the reaction CO* → C* + O* on Al/Ni-terminated NiAl(110) precovered with 4.3 CO per nm², 0.94 nm² cell by RPBE//rev-vdW-DF2 → barrier height from the adsorbed reactant to the transition state 2.07 eV, reverse reaction barrier with respect to separately adsorbed products 1.94 eV, apparent activation energy relative to the gas-phase reactant 1.27 eV, TS energy shift, covered minus clean surface, gas-referenced 0.16 eV